DFT results

crystal & symmetry & case & theory & result \\
\hline
Pb2HgO2Cl2 & C2/m & - & r2SCAN+rVV10 & lattice constant a 11.79 Å; lattice constant b 3.911 Å; density 7.882 g/cm³; mean distance to the nearest neighbour 2.421 Å; β of the conventional cell 123.1 ° \\
arsenic tritelluride & - & 2D sheet & DFT (PBEsol) & electron affinity 4.15 eV \\